Simulation summary

orthorhombic CoPd2Te2 (space group Ibam, no. 72) / r2SCAN+rVV10 / K0: 118 GPa
orthorhombic Rh2O3 (space group Pbcn, no. 60) / r²SCAN / K0: 263 GPa
orthorhombic CdSiN2 (space group Pna2_1, no. 33) / r2SCAN+rVV10 / K0: 194 GPa
B35 CoSn / r²SCAN / K0: 111 GPa
monoclinic Mg3VO4 (space group P2/c, no. 13) / r2SCAN+U / K0: 171 GPa
monoclinic Ag5Au5Zn2 (space group C2/m, no. 12) / r²SCAN / K0: 121 GPa
orthorhombic Sr2CaO3 (space group Fddd, no. 70) / r²SCAN / K0: 99 GPa
trigonal ScPt2In2 (space group P-3m1, no. 164) / r²SCAN / K0: 127 GPa
CrB-type YSi / r²SCAN / K0: 93 GPa
HgTe (space group F-43m) / r2SCAN+rVV10 / K0: 43 GPa; vs lab value: bulk modulus = 42.3 GPa (zincblende)
PtVO4 (space group I41md) / r²SCAN / K0: 262 GPa
rhombohedral ScFeCo2 (space group R-3m, no. 166) / r²SCAN / K0: 146 GPa
rhombohedral BaPb(BO3)2 (space group R-3, no. 148) / r²SCAN / K0: 96 GPa
triclinic Ni11V6O26 (space group P-1, no. 2) / r2SCAN+U / K0: 131 GPa
trigonal Rh2In3 (space group P-3m1, no. 164) / r²SCAN / K0: 129 GPa
orthorhombic Ca3SnH2 (space group Cmcm, no. 63) / r²SCAN / K0: 39 GPa